{"formula": "monoclinic hafnia", "case": "Si–vacancy complex (Si_Hf–V_O), net charge -1, oxygen site of coordination number 3, defect symmetry C1", "xc": "PBEsol at r2SCAN's lattice", "average distance between the defect Si atom and 2 neighboring O atoms [Å]": 1.737}